Calculated properties

## amorphous In-Ga-Zn oxide (In:Ga:Zn = 1:2:1), O atom (bonded to 3 In; 2.81 Å from the defect) at an O vacancy holding two H (charge 0; as two H on metals; the missing O was bonded to 1 In, 2 Ga and 1 Zn; nearest metals Ga at 1.8 Å, Ga at 2.1 Å, In at 2.1 Å, Zn at 2.6 Å and Zn at 3.6 Å)
r2SCAN results
remark: such values missed their lab check; a learned potential made the glass
¹⁷O C_Q: 5.91 MHz
EFG asymmetry parameter η: 0.13